Calculations on La/V co-substituted anatase TiO₂ with 1 La and 1 V on the Ti sublattice per 16 f.u. (lowest-energy config. found, stress = 0, SG P1, ideal anatase axes, a ≤ b, single domain, const. strain, T = 0 K) with GGA-PBEsol (remark: the same calculation in r2SCAN+rVV10 missed its lab check; seems to include a switch that may be irreversible; the cell is polar, so this may be a frozen ferroelectric's response) yield a dielectric constant along a between fields of ±1 MV/cm of 86.5, a field-induced polarization along a at 1 MV/cm (stiffer sense) of 5.09 μC/cm2, a stored energy density ∫E dP from 0 to 1 MV/cm along a, in the stiffer sense of 2.64 J/cm³, an induced polarization along the a axis at 1 MV/cm for the softer field polarity of 10.06 μC/cm2 and an energy-storage density W at E = 1 MV/cm (E ∥ a, softer sense) of 2.81 J/cm³.
Calculations on Y-doped rock-salt MgO with 2 Mg vacancies (4 Y for Mg in 16 formula units) (0 K clamped monodomain response, lowest-energy atomic arrangement found, zero-stress geometry in C2, axes apc ≤ bpc ≤ cpc) with DFT-LDA (remark: not checked against measurements; r2SCAN+rVV10 misses the rise in permittivity seen in real (Be,Mg)O films) yield a ΔD/(ε0 ΔE) along c between E = ±1 MV/cm of 27.2, a P(1 MV/cm) − P(0) along c in the stiffer sense of 2.31 μC/cm2, an energy storage density at 1 MV/cm in the stiffer direction along the c axis of 1.15 J/cm³, a field-induced polarization at 1 MV/cm along c (softer field polarity) of 2.33 μC/cm2 and an energy stored per unit volume at 1 MV/cm with the field along c in the more easily polarised sense of 1.16 J/cm³.
Calculations on perovskite-phase BaTiO₃ with Ca occupying 2 of the Ba sites and Zr occupying 2 of the Ti sites in 8 formula units (single SQS supercell, relaxed to zero stress, Cm symmetry, pseudocubic lattice with a ≤ b ≤ c, monodomain at 0 K, strain clamped) with GGA-PBEsol (remark: the same calculation in r2SCAN+rVV10 missed its lab check; the field probably drives it into or near another form; the cell is polar, so this may be a frozen ferroelectric's response; its symmetry isn't settled) yield a dielectric constant along b between fields of ±1 MV/cm of 143, a P_ind along b (E = 1 MV/cm, stiffer sense) of 4.87 μC/cm2, a stored energy density ∫E dP from 0 to 1 MV/cm along b, on the stiffer side of the P–E curve of 2.32 J/cm³, a b-axis polarisation at 1 MV/cm relative to zero field (softer sense) of 20.29 μC/cm2 and an ESD at 1 MV/cm along b (softer bias polarity) of 11.00 J/cm³.
Calculations on perovskite BaTiO3 with 4 K for Ba and 4 Nb for Ti in 8 formula units (one quasi-random cell, stress-free, space group Cc, pseudocubic axes a ≤ b ≤ c, single domain at 0 K and fixed strain) with GGA-PBEsol (remark: the same calculation in r2SCAN+rVV10 missed its lab check; the cell is polar, so this may be a frozen ferroelectric's response) yield a ΔD/(ε0 ΔE) along c between E = ±1 MV/cm of 111, a P(1 MV/cm) − P(0) along c in the stiffer sense of 7.35 μC/cm2, an energy storage density at 1 MV/cm in the stiffer direction along the c axis of 3.02 J/cm³, a field-induced polarization at 1 MV/cm along c (softer field polarity) of 12.13 μC/cm2 and an energy stored per unit volume at 1 MV/cm with the field along c in the more easily polarised sense of 5.14 J/cm³.
Calculations on perovskite KTaO₃:Na (1 Na_K per 8 f.u.) (stress-free, space group Pm-3m, pseudocubic axes a ≤ b ≤ c, single domain at 0 K and fixed strain) with DFT-LDA (remark: the same calculation in r2SCAN+rVV10 missed its lab check; the soft mode is very sensitive to the pseudopotentials) yield a ΔD/(ε0 ΔE) along c between E = ±1 MV/cm of 137, a P_ind along c (E = 1 MV/cm) of 12.04 μC/cm2 and an energy stored per unit volume in a 1 MV/cm field parallel to c of 5.01 J/cm³.
With r2SCAN+rVV10 with PBEsol's Born charges and ε∞, we obtain for rocksalt BaO with 2 Ba replaced by Mg in a supercell of 16 formula units (single SQS supercell, relaxed to zero stress, Cm symmetry, pseudocubic lattice with a ≤ b ≤ c, monodomain at 0 K, strain clamped) (remark: not checked against measurements) a dielectric constant along b between fields of ±1 MV/cm of 26.7, a P_ind along b (E = 1 MV/cm, stiffer sense) of 2.24 μC/cm2, a stored energy density ∫E dP from 0 to 1 MV/cm along b, on the stiffer side of the P–E curve of 1.11 J/cm³, a b-axis polarisation at 1 MV/cm relative to zero field (softer sense) of 2.30 μC/cm2 and an ESD at 1 MV/cm along b (softer bias polarity) of 1.15 J/cm³.
Calculations on CaTiO₃ perovskite (2 Nd_Ca + 1 Ca vacancy per 8 f.u.) (minimum-energy configuration among those tried, full stress relaxation, space group 25, pseudocubic axes a ≤ b ≤ c, no domain walls, at 0 K, fixed strain) with GGA-PBEsol (remark: the same calculation in r2SCAN+rVV10 missed its lab check; the perovskite cell's tilts and polarity may come from its cation order; the cell is polar, so this may be a frozen ferroelectric's response; r2SCAN+rVV10 overestimates undoped CaTiO3's permittivity) yield a dielectric constant along a between fields of ±1 MV/cm of 137, an a-axis polarisation induced by a field of 1 MV/cm of 12.03 μC/cm2 and an energy storage density at 1 MV/cm along the a axis of 5.09 J/cm³.
With DFT-LDA, we obtain for perovskite CaTiO3 with 1 Ce for Ti in 8 formula units (stress-free, space group P1, pseudocubic axes a ≤ b ≤ c, single domain at 0 K and fixed strain) (remark: the same calculation in r2SCAN+rVV10 missed its lab check; seems to include a switch that may be irreversible; the cell is polar, so this may be a frozen ferroelectric's response; r2SCAN+rVV10 overestimates undoped CaTiO3's permittivity) a dielectric constant along a between fields of ±1 MV/cm of 157, a field-induced polarization along a at 1 MV/cm (stiffer sense) of 12.11 μC/cm2, a stored energy density ∫E dP from 0 to 1 MV/cm along a, in the stiffer sense of 3.24 J/cm³, an induced polarization along the a axis at 1 MV/cm for the softer field polarity of 15.45 μC/cm2 and an energy-storage density W at E = 1 MV/cm (E ∥ a, softer sense) of 9.20 J/cm³.
With DFT-LDA, we obtain for Ruddlesden-Popper Ca4Ti3O10 ((001) film at +2% biaxial strain, space group Pc, the ideal Ruddlesden-Popper cell's axes a ≤ b, single domain at 0 K and fixed strain) (remark: the same calculation in r2SCAN+rVV10 missed its lab check; the Ruddlesden-Popper cell can't hold tilts that may lower it; the cell is polar, so this may be a frozen ferroelectric's response) an effective dielectric constant perpendicular to the film plane over a ±1 MV/cm field range of 28.7, an out-of-plane induced polarization at 1 MV/cm (stiffer sense) of 2.44 μC/cm2 and a capacitive energy density at 1 MV/cm (E ⊥ film plane, stiffer bias direction) of 1.22 J/cm³.
Calculations on perovskite SrZrO₃:Hf (4 Hf_Zr per 8 f.u.) (single SQS cell clamped at its stress-free shape and volume, P1̄ space group, pseudocubic setting with a ≤ b ≤ c, one domain, T = 0 K) with DFT-LDA (remark: not checked against measurements) yield a dielectric constant along a between fields of ±1 MV/cm of 32.1, an a-axis polarisation induced by a field of 1 MV/cm of 2.76 μC/cm2 and an energy storage density at 1 MV/cm along the a axis of 1.38 J/cm³.
Calculations on a NaCl-type MgO–ZnO superlattice with (110) orientation (superlattice of 1 and 1 alternating cation planes, stress-free, P4/mmm, pseudocubic a ≤ b, clamped single domain at 0 K) with r2SCAN+rVV10 with PBEsol's Born charges and ε∞ (remark: not checked against measurements; r2SCAN+rVV10 misses the rise in permittivity seen in real (Be,Mg)O films) yield an out-of-plane εr between E = ±1 MV/cm of 15.0, an electric-field-induced polarisation along the stacking direction at 1 MV/cm of 1.24 μC/cm2 and a dielectric energy density under a field of 1 MV/cm applied normal to the layers of 0.62 J/cm³.
With GGA-PBEsol, we obtain for (Al, Nb) co-doped BaZrO₃ perovskite (1 Al and 1 Nb on Zr sites per 8 f.u.) (lowest arrangement found, stress-free, space group Pm-3m, pseudocubic axes a ≤ b ≤ c, single domain at 0 K and fixed strain) (remark: not checked against measurements; its symmetry isn't settled) a ΔD/(ε0 ΔE) along c between E = ±1 MV/cm of 77.7, a P_ind along c (E = 1 MV/cm) of 6.79 μC/cm2 and an energy stored per unit volume in a 1 MV/cm field parallel to c of 3.05 J/cm³.